r²SCAN+rVV10 run on bare TiN(100), reaction [C4H7O]* + Ru(chd)(CO)3 → [C4H7O]Ru(chd)(CO)2* + CO (Ru(chd)(CO)3 = tricarbonyl(1,3-cyclohexadiene)ruthenium) at a full inhibitor layer of butanal (bound by butanal → C4H7O* + ½ H2; 5.6 per nm²), less one molecule per cell,, 1.78 nm² cell finished: transition-state Ru–O distance (reacting atoms) = 2.92 angstrom, transition-state Ru–C distance (reacting atoms) = 2.63 angstrom
r²SCAN+rVV10 run on a-Si3N4 with 4.3 NH2/nm² and 4.3 NH/nm², reaction [C11H19O2]* + Ru(tmm)(CO)3 → [C11H19O2]Ru(tmm)(CO)2* + CO (Ru(tmm)(CO)3 = tricarbonyl(trimethylenemethane)ruthenium) at a full inhibitor layer of 2,2,6,6-tetramethyl-3,5-heptanedione (enol) (bound by Hthd + NH2* → C11H19O2* + NH3; 1.7 per nm²), 1.16 nm² cell (remark: an unconfirmed saddle; one patch of a glass that a learned potential made; the slab has a lower form) finished: transition-state Ru–O distance (reacting atoms) = 2.73 angstrom, transition-state Ru–C distance (reacting atoms) = 2.79 angstrom
r²SCAN+rVV10 run on clean ruthenium (0001) surface, reaction [C11H19O2]* + Ru(tmm)(CO)3 → [C11H19O2]Ru(tmm)(CO)2* + CO (Ru(tmm)(CO)3 = tricarbonyl(trimethylenemethane)ruthenium) at a full inhibitor layer of 2,2,6,6-tetramethyl-3,5-heptanedione (enol) (bound by Hthd → C11H19O2* + ½ H2; 1.9 per nm²), 1.57 nm² cell (remark: an unconfirmed saddle) finished: transition-state Ru–O distance (reacting atoms) = 2.77 angstrom, transition-state Ru–C distance (reacting atoms) = 2.77 angstrom
r²SCAN+rVV10 run on methylated a-SiO2 representing SiOCH, with surface densities of 2.8 nm⁻² for Si-CH3 and 1.4 nm⁻² for OH, reaction Ru(tmm)(CO)3 → Ru(tmm)(CO)2* + CO (Ru(tmm)(CO)3 = tricarbonyl(trimethylenemethane)ruthenium) at a full inhibitor layer of HCOOH (bound by HCOOH + OH* → CHO2* + H2O; 1.4 per nm²), less one molecule per cell,, 1.45 nm² cell (remark: an unconfirmed saddle; one patch of a glass that a learned potential made; the slab may have a lower form) finished: transition-state Ru–O distance (reacting atoms) = 2.70 angstrom, transition-state Ru–C distance (reacting atoms) = 2.79 angstrom
r²SCAN+rVV10 run on clean molybdenum (110) surface, reaction [C2H3O]* + Ru(EtCp)2 → EtCp* + [C2H3O]Ru(EtCp)* (Ru(EtCp)2 = bis(ethylcyclopentadienyl)ruthenium) at a full inhibitor layer of acetic acid (bound by AcOH → C2H3O* + O* + ½ H2; 3.9 per nm²), 1.54 nm² cell (remark: an unconfirmed saddle; its electronic state is in doubt) finished: transition-state Ru–O distance (reacting atoms) = 2.23 angstrom, reacting Ru-C distance at the transition state, shortest of 5 = 3.17 angstrom, d(Ru–C)_TS, longest of 5 reacting pairs = 5.21 angstrom, transition-state C–Mo distance (reacting atoms) = 3.51 angstrom
r²SCAN+rVV10 run on amorphous HfO2 film surface with an areal OH density of 6.7/nm², reaction Ru(tmm)(CO)3 → Ru(tmm)(CO)2* + CO (Ru(tmm)(CO)3 = tricarbonyl(trimethylenemethane)ruthenium) at a full inhibitor layer of bis(dimethylamino)dimethylsilane (bound by SiMe2(NMe2)2 + H* → SiC4H12N* + C2H7N; 1.7 per nm²), 1.19 nm² cell (remark: one patch of a glass that a learned potential made) finished: transition-state Ru–O distance (reacting atoms) = 3.11 angstrom, transition-state Ru–C distance (reacting atoms) = 3.23 angstrom